First-principles data

amorphous SiO2 surface at a coverage of 4.1 OH per nm², C atom (in a molecule with no bond to the surface; bonded to 3 H and C) of intact adsorbed EtCOOH, coverage 0.69 per nm² by HSE06 ΔSCF on r2SCAN+rVV10 geometries (remark: not checked against measurements; one small patch, and a learned potential made the glass; the surface is metastable, as it has a lower form) → core-level C 1s binding-energy shift (relative to C bonded to 3 H and C in gaseous EtCOOH) -0.97 eV
hydroxylated monoclinic HfO2(-111), with 2.3 terminal OH and 2.3 bridging OH per nm², C atom (bonded to H, 2 C and Mg, and to Hf of the surface) of intact adsorbed MgCp2, coverage 0.76 per nm² by HSE06 ΔSCF on r2SCAN+rVV10 geometries (remark: not checked against measurements; partly dissociated, with a bond stretched by over 18%) → core-level C 1s binding-energy shift (relative to C bonded to H, 2 C and Mg in gaseous MgCp2) -1.50 eV
Ir(111) surface with a 1/4 ML (2×2) oxygen overlayer in fcc hollow sites, C atom (bonded to 3 H and C) of intact adsorbed BuSH, coverage 0.98 per nm² by RPBE ΔSCF on r2SCAN+rVV10 geometries (remark: not checked against measurements) → core-level C 1s binding-energy shift (relative to C bonded to 3 H and C in gaseous BuSH, after adding the adsorbate-free surface's work function) -0.91 eV
clean α-Al2O3(0001), C atom (bonded to 3 H and C; one of 2 alike) of intact adsorbed AlMe2(OiPr), coverage 0.73 per nm² by r2SCAN ΔSCF on r2SCAN+rVV10 geometries (remark: not checked against measurements; at best metastable, as a reacted form is lower) → core-level C 1s binding-energy shift (relative to C bonded to 3 H and C in gaseous AlMe2(OiPr)) -0.26 eV, initial-state part of the C 1s shift (relative to C bonded to 3 H and C in gaseous AlMe2(OiPr)) 0.63 eV, final-state (screening) part of the C 1s shift (relative to C bonded to 3 H and C in gaseous AlMe2(OiPr)) -0.89 eV
bare (010) surface of NiSi (space group Pnma, b < a and b < c), C atom (bonded to 2 F and C, and to Si of the surface; one of 2 alike) of intact adsorbed hexafluorobutadiene, coverage 0.89 per nm² by RPBE ΔSCF on r2SCAN+rVV10 geometries (remark: not checked against measurements; the thin slab distorts; the surface is metastable, as it has a lower form; at best metastable, as a reacted form is lower) → core-level C 1s binding-energy shift (relative to C bonded to 2 F and C in gaseous C4F6, after adding the adsorbate-free surface's work function) -3.01 eV
amorphous InGaZnO4 surface at a coverage of 6.9 OH per nm², C atom (bonded to 3 H and Al; C-Al 1.97 Å) of intact adsorbed AlMe2Cl, coverage 0.86 per nm² by HSE06 ΔSCF on r2SCAN+rVV10 geometries (remark: not checked against measurements; one small patch, and a learned potential made the glass; the surface is metastable, as it has a lower form; a bond of the surface opens) → core-level C 1s binding-energy shift (relative to C bonded to 3 H and Al in gaseous AlMe2Cl) -1.53 eV
bare Mo(110), C atom (in C2H6N; bonded to 3 H and N; one of 2 alike) of the adsorbed product of the step Hf(NMe2)4 → Hf(NMe2)3* + NMe2*, coverage 0.89 per nm² by PBEsol ΔSCF on r2SCAN+rVV10 geometries (remark: not checked against measurements; the product may have lower forms) → core-level C 1s binding-energy shift (relative to C bonded to 3 H and N in gaseous Hf(NMe2)4, after adding the adsorbate-free surface's work function) -0.87 eV
clean Ru(0001), C atom (in C6H6N; bonded to H and 2 C, and to Ru of the surface; C-C 1.43 to 1.44 Å, C-surface Ru 2.49 Å; one of 2 alike) of the adsorbed product of the step aniline → NHPh* + H* (aniline dissociates at a bond to H), coverage 0.99 per nm² by r2SCAN ΔSCF on r2SCAN+rVV10 geometries (remark: not checked against measurements; the product may have lower forms) → core-level C 1s binding-energy shift (relative to C bonded to H and 2 C in gaseous aniline, 1.39 and 1.40 Å from its heavy neighbours, after adding the adsorbate-free surface's work function) -0.28 eV, initial-state part of the C 1s shift (relative to C bonded to H and 2 C in gaseous aniline, 1.39 and 1.40 Å from its heavy neighbours, after adding the adsorbate-free surface's work function) 2.65 eV, final-state (screening) part of the C 1s shift (relative to C bonded to H and 2 C in gaseous aniline, 1.39 and 1.40 Å from its heavy neighbours, after adding the adsorbate-free surface's work function) -2.93 eV
clean Co(0001), C atom (in CH3Al; bonded to 3 H and Al) of reacted AlMe3 (split into CH3Al (on Co) and 2 × CH3 (on Co)), coverage 1.19 per nm² by r2SCAN ΔSCF on r2SCAN+rVV10 geometries (remark: not checked against measurements; other products may be lower; the hole is probably overscreened in this small cell) → core-level C 1s binding-energy shift (relative to C bonded to 3 H and Al in gaseous AlMe3, after adding the adsorbate-free surface's work function) -0.63 eV, final-state (screening) part of the C 1s shift (relative to C bonded to 3 H and Al in gaseous AlMe3, after adding the adsorbate-free surface's work function) -2.03 eV
Si(100)-(2×1), with one Cl on each dimer atom, C atom (in C6H10; bonded to 3 H and C; one of 2 alike) of reacted 3-hexyne (turned into C6H10Cl (with Cl from the slab, on Si)), coverage 0.85 per nm² by PBEsol ΔSCF on r2SCAN+rVV10 geometries (remark: not checked against measurements; other products may be lower) → core-level C 1s binding-energy shift (relative to C bonded to 3 H and C in gaseous hexyne) -0.78 eV
clean Pt(111), C atom (in C3H9Si; bonded to 3 H and Si; one of 3 alike) of reacted SiMe3Cl (split into C3H9Si (on Pt) and Cl (on Pt)), coverage 0.94 per nm² by RPBE ΔSCF on r2SCAN+rVV10 geometries (remark: not checked against measurements; other products may be lower) → core-level C 1s binding-energy shift (relative to C bonded to 3 H and Si in gaseous SiMe3Cl, after adding the adsorbate-free surface's work function) -1.57 eV
β-Si3N4 (0001) with surface densities of 6.0 nm⁻² for NH2 and 6.0 nm⁻² for NH, C atom (bonded to 2 H, C and Ga; one of 3 alike) of intact adsorbed GaEt3, coverage 0.67 per nm² by HSE06 ΔSCF on r2SCAN+rVV10 geometries (remark: not checked against measurements) → core-level C 1s binding-energy shift (relative to C bonded to 2 H, C and Ga in gaseous GaEt3) -2.20 eV